Simulation summary

orthorhombic Ni2Si(100) on top of orthorhombic Si2CN4(100)
functional: r2SCAN+rVV10
shortest distance across the interface: 1.86 angstrom
potential step due to the interface dipole: -0.57 eV